Simulation summary

* substitutional F on the O site in amorphous In-Ga-O (In:Ga = 1:1), site average: HSE06 (remark: a learned potential made the glass; not checked against measurements; the sites that gave a value needn't be typical) Fermi level, counted upwards from the conduction band minimum, at which the ion takes two electrons and parts into a neutral O vacancy and a distant ion (charge +1) 0.59 eV
* tetragonal (P42/nmc) ZrO2 doped with 6.25 at.% Sn (cation basis), film constrained in plane to the (111) net of the polar phase, biaxially strained by -2%, own lowest-energy orientation, alloy modeled by one Zr30Sn2O64 SQS: r2SCAN+rVV10 Z*(Sn), mean 4.43 e, Z*(Zr), mean 5.40 e, Z*(O), mean -2.67 e
* the reaction H2* + I* → HI* + H* on Mo(321) precovered with 6.3 I per nm², 1.11 nm² cell: optB88-vdW//rev-vdW-DF2 (remark: the same calculation in rev-vdW-DF2 missed its lab check on clean surfaces' barriers; an adsorbed state may be short-lived; only an estimate, as no saddle converged) energy barrier measured from the isolated adsorbed reactants 1.70 eV, reverse reaction barrier with respect to separately adsorbed products 0.92 eV
* aqueous reaction C2H12O4Si4 (SMILES C[Si]1(C)O[SiH2]O[SiH2]O[SiH2]O1) + HF → SiF(CH3)2(OSiH2OSiH2OSiH2OH), 1 M undissociated species in pure water, implicit solvent only: ωB97M-V/C-PCM//B3LYP-D4 (remark: checked against only a few measurements) ΔG_rxn at 25 °C -3.7 kJ mol⁻¹
* β-Si3N4(0001) covered with NH2 (6.0 nm⁻²) and NH (6.0 nm⁻²), band of the N-H stretch of hydrogen-bonded NH bonded to two Si (one mode per cell) at the reacting site after the step N-H* + B2H6 → N-B2H5* + H2, in-plane cell area of 1.5 nm²: rev-vdW-DF2 (remark: the product may have lower forms) ⟨d⟩ of the stretching bonds 1.037 Å
* otherwise clean Ge(001)-2×1, reaction AlCl2* → AlCl* + Cl* (decomposition of an adsorbed fragment; the group's Cl moves to a surface Ge atom that is bonded to its site, and its Al atom bonds to a surface Ge atom that is two bonds from its site) at neighbouring atoms of two dimers in one row (Ge-AlCl2 and Ge-Cl), 2.56 nm² cell: rev-vdW-DF2//r2SCAN+rVV10 (remark: r2SCAN+rVV10 missed its lab check on barriers; a higher saddle may lie on the way; a state with two lone dangling bonds may have a lower, spin-polarized form; the surface rearranged as it relaxed) activation energy 1.38 eV, reverse activation energy 0.15 eV
* gaseous Mg2(C10H18N2P)4 (C10H18N2P has SMILES CC(C)(C)c1n[n-]c(C(C)(C)C)p1), from the crystal with space group P21/c, 2 formula units per primitive cell, an ordered model of a disordered crystal: rev-vdW-DF2 permanent dipole moment 0.78 D, mean Mg-N bond length 2.060 Å
* amorphous indium gallium zinc oxide with an atomic ratio of In:Ga:Zn = 5:1:6, Zn atom (bonded to 4 O at 1.89 to 2.08 Å), defect-free quenched configuration #6: r2SCAN with semicore states (remark: such values missed their lab check; a learned potential made the glass) zinc-67 quadrupolar coupling C_Q 17.6 MHz
* transfer of one hydrogen atom from SiHCl3* to the surface, leaving SiCl3*, on NiSi(111) (Ni/Si-terminated, 8.6 preadsorbed CO/nm²), in-plane cell area 1.16 nm²: harmonic transition-state theory on r2SCAN+rVV10//rev-vdW-DF2 (remark: the same calculation in rev-vdW-DF2 missed its lab check on clean surfaces' barriers; the surface itself rearranges; may be too fast, as any rise to the separated fragments isn't counted) log10 of the rate constant of the forward reaction in s⁻¹ at 200 °C -8.9, log10 of the rate constant of the forward reaction in s⁻¹ at 300 °C -5.4, log10 of the rate constant of the forward reaction in s⁻¹ at 400 °C -2.9, log10 γ (reaction probability per gas-phase collision with the surface, no blocking by the layer, 300 °C) -18.2
* As2Se3 (amorphous), reaction Se-Se + H2O → Se-OH + H-Se of one molecule with one Se-Se bond, at one 2.36 Å bond picked for a low product, with the attacked Se bonded to 1 Se and 1 As, and the leaving Se to 1 Se and 1 As at an angle of 108° to the bond: transition-state theory on r2SCAN+rVV10 (remark: not checked against measurements; a learned potential made the glass; other bonds change too; the highest of 2 saddles; a higher saddle may lie on the way; no tunnelling or back reaction) log10 of the frequency factor in s⁻¹ at 25 °C, zero-point term included 13.4, lg k at 400 °C (rate constant k in s⁻¹, reactant molecule already beside the bond) -5.5, log10 of the reaction rate per bond in s⁻¹ at 400 °C, in equilibrium with the gas at 1 bar -8.2, log10 of the frequency factor in s⁻¹ at 400 °C, zero-point term included 12.1, lg k at 900 °C (rate constant k in s⁻¹, reactant molecule already beside the bond) 1.6, log10 of the reaction rate per bond in s⁻¹ at 900 °C, in equilibrium with the gas at 1 bar -2.4
* HCO on the (211) surface of rhodium precovered with 2.8 CH2CHCH2 species per nm², in-plane cell area 1.07 nm²: rev-vdW-DF2 (remark: this method missed its lab check on clean surfaces; an adsorbed state may be short-lived) formation energy taking CH4(g), H2O(g) and H2(g) as reference states 1.22 eV, adsorption energy relative to that on the clean surface (positive = destabilized) 0.22 eV
* aniline adsorbed on α-cristobalite SiO2(101) with 4.9 Si-H per nm², molecular adsorbate, areal density 0.61 nm⁻²: ωB97M-V//r2SCAN+rVV10 (remark: not checked against measurements) binding energy to the surface (negative if bound) -0.51 eV
* pristine Ir(111) slab, band of the umbrella of CH3 bonded to Ir (one mode per cell) at the reacting site after the step GaMe3 → GaMe2* + Me*, in-plane cell area of 1.0 nm²: r2SCAN+rVV10 (remark: such values missed their lab check in r2SCAN+rVV10; the product may have lower forms) wave number (harmonic) 1199 cm^-1, ν̃_harm with H replaced by ²H 911 cm^-1
* SiCl4 adsorbed on the CH3-precovered Si-terminated NiSi2(111) surface (3.5 CH3/nm²), in-plane cell area 1.15 nm²: optB88-vdW//rev-vdW-DF2 (remark: the same calculation in rev-vdW-DF2 missed its lab check on clean surfaces) ΔE_ads (negative for stable adsorption) -0.59 eV, adsorption energy relative to that on the clean surface (positive = destabilized) -0.08 eV
* amorphous indium gallium zinc oxide with an atomic ratio of In:Ga:Zn = 3:1:2, O atom (bonded to 1 In and 3 Zn; 3.57 Å from the defect) at interstitial H (charge +1; as a hydroxyl; nearest metals In at 2.4 Å, In at 2.4 Å, Ga at 2.4 Å, Zn at 2.6 Å and Zn at 3.2 Å): LAK on r2SCAN geometries (remark: such values missed their lab check; a learned potential made the glass) C_Q (e²qQ/h) of ¹⁷O -2.63 MHz
* zinc-blende InAs [F-43m], Cr on In's site, charge +1, 2 unpaired electrons, no free-carrier scattering, 1e20 defects/cm³: HSE06 (partly with r2SCAN force constants) + T-matrix and Boltzmann transport (remark: the same calculation in r2SCAN missed its lab check on dopants that give free carriers; the defect's scattering is probably a little low; leaves out scattering by the defect's spin or reorientation) lattice thermal conductivity (T = 300 K, boundary mean free path Λ_b = 20 nm) 2.81 W m-1 K-1, lattice thermal conductivity (T = 300 K, boundary mean free path Λ_b = 100 nm) 5.63 W m-1 K-1, lattice thermal conductivity (T = 300 K, boundary mean free path Λ_b = 1000 nm) 10.8 W m-1 K-1
* fcc Cu Σ5(310)[001] STGB (Ni on a host site at the boundary), GB coverage: 1 Ni/(0.20 nm²), loading: tension along the GB normal, T: 0 K, lateral lattice: fixed, bicrystal: 40 sites, min. width: 3.6 Å, GB spacing: 12 Å, strain reference: clean bicrystal length: r2SCAN (remark: the boundary hardly binds this guest, so it's unlikely to reach this coverage) d_Cu–Cu, most-stretched bond, at σ_max 4.25 Å, R_void,max at the highest stress, to the nearest nuclear center 2.2 Å, largest lateral relative displacement of neighbouring atom pairs at maximum stress 0.2 Å
* H-Si(100) surface (2×1, 1 H on each dimer atom), etch step (*Si)2(*SiH)SiF + HF(g) + H2O(g) → (*Si)(*SiH)SiF2 + *SiH + H2O(g) (HF breaking the Si-Si back bond, with H2O as the proton's relay; doped with As; As in place of a subsurface Si, two bonds from the site), simulation cell of 1.18 nm²: rev-vdW-DF2//r2SCAN+rVV10 (remark: not checked against measurements; a state is metallic, and so sensitive to the k-mesh) pre-reaction coadsorption energy of the two molecules (negative values indicate binding) -0.88 eV, ΔE_r for the most favorable site identified (isolated reactants → isolated products) -0.68 eV
* aqueous oxidation of the Si-Ge bond of Si(OH)2-Ge on an edge of a ten-atom cage cut from silicon and capped with H, as on a (100) face, with Si elsewhere (a cluster model of SiGe) by peracetic acid, multistep oxidation in 1 M etchant with 3 extra explicit solvent waters: r2SCAN-D4/SMD//B3LYP-D4 (remark: this method missed its lab check) ΔG of the reactant complex vs. separated reactants (25 °C) 5.4 kJ mol⁻¹, ΔG_TS1 referenced to the separate reactants (Si–O bond making and H transfer, T = 25 °C) 53.8 kJ mol⁻¹, ΔG(separated reactants → intermediate adduct) at 25 °C 48.1 kJ mol⁻¹, free energy of the second transition state (formation of the Ge-O bond with cleavage of the Si-Ge and O-O bonds) with respect to the isolated reactants at 25 °C 40.5 kJ mol⁻¹, Gibbs energy ΔG of the post-reactive complex relative to the reactants at infinite separation (25 °C) -431.2 kJ mol⁻¹
* one adsorbed Zn atom on an Ni(100) substrate: r2SCAN+rVV10 (remark: this method missed its lab check on metal adatoms) energy change on adsorbing an isolated atom on the surface (negative if bound) -2.225 eV
* beta-Ga2O3 [C2/m, monoclinic], substitutional Rh on the Ga site, charge +1, spin 1/2, on the Ga site with 6 O at a mean 2.00 Å, about Cs symmetry, nucleus: Ga with 6 O at 1.92 to 2.10 Å, 3.08 Å from the atom with the most spin, mean of 2 alike: DD-PBE0 on HSE06 geometries (remark: the isotropic part lacks core polarization) ⁶⁹Ga isotropic hyperfine coupling -7.65 MHz, axial hyperfine coupling constant b of ⁶⁹Ga (with A∥ = a + 2b) 0.45 MHz
* wurtzite ZnO [P63mc], Cu on Zn's site next to S on O's site, charge 0, spin 1/2, about Cs symmetry, nucleus: O with 4 Zn at 1.98 to 1.99 Å, 2.85 Å from the atom with the most spin: r2SCAN on HSE06 geometries (remark: in a test radical the isotropic part was over 25% off the all-electron value) a_iso(¹⁷O) -5.35 MHz, uniaxial hyperfine constant b of the oxygen-17 nucleus (A∥ = a + 2b) -1.53 MHz
* amorphous Ga-Zn-O with Ga:Zn = 1:1, O atom (bonded to 1 Ga and 2 Zn; 2.68 Å from the defect) at interstitial H (charge -1; as H on metal; nearest metals Zn at 1.7 Å, Ga at 1.8 Å, Zn at 3.1 Å, Zn at 3.2 Å and Ga at 3.2 Å): r2SCAN (remark: such values missed their lab check; a learned potential made the glass; usually not the lowest form at this charge) C_Q (e²qQ/h) of ¹⁷O 4.38 MHz, EFG asymmetry parameter η 0.65
* ZnTe (space group F-43m) doped with P to 1.1×10²¹ cm⁻³ (6.25% substitution of Te), neutral dopant repeated periodically, cell clamped at the dopant-free r2SCAN+rVV10 lattice, SO coupling ignored: TASK on r2SCAN geometries (remark: not checked against measurements) band velocity renormalization v/v_undoped at the Fermi surface (corrected for Brillouin-zone folding) 0.97, spectral weight of the band crossing E_F after unfolding 94 %, projection of the band onto P atoms at the Fermi surface 6.5 %, percentage contribution of the replaced atom to the undoped band at the Fermi level 5.1 %